Simulation summary

According to harmonic transition-state theory on rev-vdW-DF2, the surface reaction CHCHCHCHCHO(ads) + O(ads) → CHCHCHCHCO(ads) + OH(ads) on Rh(111) (remark: this method missed its lab check on barriers; a lower path, on which other bonds change too, may exist) has a log₁₀(k1/s⁻¹), forward step, per site with θ = 1 for each adsorbed reactant, T = 200 °C of -2.7, a log₁₀(k1/s⁻¹), forward step, per site with θ = 1 for each adsorbed reactant, T = 300 °C of 0.2, a log₁₀(k1/s⁻¹), forward step, per site with θ = 1 for each adsorbed reactant, T = 400 °C of 2.2 and a log₁₀(k_−1/s⁻¹), reverse step, per site with θ = 1 for each reacting adsorbate, T = 300 °C of -1.8. According to harmonic transition-state theory on rev-vdW-DF2, c-[CH2CHCHCHCHCHCHCH]* + O* → c-[CHCHCHCHCHCHCHCH]* + OH* on Cu(111) (remark: this method missed its lab check on barriers) has a log₁₀(k1/s⁻¹), forward step, per site with θ = 1 for each adsorbed reactant, T = 200 °C of 9.2, a log₁₀(k1/s⁻¹), forward step, per site with θ = 1 for each adsorbed reactant, T = 300 °C of 9.9, a log₁₀(k1/s⁻¹), forward step, per site with θ = 1 for each adsorbed reactant, T = 400 °C of 10.4 and a log₁₀(k_−1/s⁻¹), reverse step, per site with θ = 1 for each reacting adsorbate, T = 300 °C of 3.1. According to harmonic transition-state theory on r2SCAN+rVV10//rev-vdW-DF2, the reaction Ti(N(CH3)2)* → Ti(CH3NCH2)* + H* on N/Ti-terminated TiN(100) (remark: the same calculation in rev-vdW-DF2 missed its lab check on barriers; the barrier may be too low, as DFT didn't follow the whole path) has a log10 of the forward rate constant in s⁻¹ at 200 °C of 7.5, a log10 of the forward rate constant in s⁻¹ at 300 °C of 8.4 and a log10 of the forward rate constant in s⁻¹ at 400 °C of 9.1. At the harmonic transition-state theory on optB88-vdW//rev-vdW-DF2 level, the elementary step Ru(C2H5)* + * → Ru(C2H4)* + H* on Ru(10-15) (remark: the same calculation in rev-vdW-DF2 missed its lab check on barriers; the barrier may be too low, as DFT didn't follow the whole path) shows a log10 of the forward rate constant in s⁻¹ at 200 °C of 12.0, a log10 of the forward rate constant in s⁻¹ at 300 °C of 12.3, a log10 of the forward rate constant in s⁻¹ at 400 °C of 12.5 and a log₁₀(k_−1/s⁻¹), reverse step, per site with θ = 1 for each reacting adsorbate, T = 300 °C of 7.9. According to harmonic transition-state theory on r2SCAN+rVV10//rev-vdW-DF2, the reaction AlCl* → Al* + Cl* on Al/Ni-terminated NiAl(110) precovered with 10.7 O per nm² (supercell area of 0.94 nm²) (remark: the same calculation in rev-vdW-DF2 missed its lab check on clean surfaces' barriers; the surface itself rearranges; only an estimate, as no saddle converged) has a log10 of the forward rate constant in s⁻¹ at 200 °C of -3.8, a log10 of the forward rate constant in s⁻¹ at 300 °C of -1.0, a log10 of the forward rate constant in s⁻¹ at 400 °C of 0.9 and a log₁₀(k_−1/s⁻¹), reverse step, per site with θ = 1 for each reacting adsorbate, T = 300 °C of 10.5. According to harmonic transition-state theory on r2SCAN+rVV10//rev-vdW-DF2, the reaction CH3C(CH2)CH3* → CH3C(CH2)CH2* + H* on W(110) (remark: the same calculation in rev-vdW-DF2 missed its lab check on barriers) has a log10 of the forward rate constant in s⁻¹ at 200 °C of 8.5, a log10 of the forward rate constant in s⁻¹ at 300 °C of 9.4, a log10 of the forward rate constant in s⁻¹ at 400 °C of 10.0, a log₁₀(k_−1/s⁻¹), reverse step, per site with θ = 1 for each reacting adsorbate, T = 300 °C of -1.1 and a common logarithm of the reaction probability per molecule striking the surface from the gas at 300 °C of 0.0. According to harmonic transition-state theory on optB88-vdW//rev-vdW-DF2, the elementary step CH3I* + * → CH3* + I* on Mo(111) (remark: the same calculation in rev-vdW-DF2 missed its lab check on barriers) has a log10 of the forward rate constant in s⁻¹ at 200 °C of 11.6, a log10 of the forward rate constant in s⁻¹ at 300 °C of 11.7, a log10 of the forward rate constant in s⁻¹ at 400 °C of 11.8, a log₁₀(k_−1/s⁻¹), reverse step, per site with θ = 1 for each reacting adsorbate, T = 300 °C of -6.8 and a common logarithm of the reaction probability per molecule striking the surface from the gas at 300 °C of 0.0. According to harmonic transition-state theory on RPBE//rev-vdW-DF2, the reaction CH3CHCH* → CH3CCH* + H* on Al-terminated θ-CuAl2(001) has a log10 of the forward rate constant in s⁻¹ at 200 °C of 3.4, a log10 of the forward rate constant in s⁻¹ at 300 °C of 5.1, a log10 of the forward rate constant in s⁻¹ at 400 °C of 6.4 and a log₁₀(k_−1/s⁻¹), reverse step, per site with θ = 1 for each reacting adsorbate, T = 300 °C of 8.2.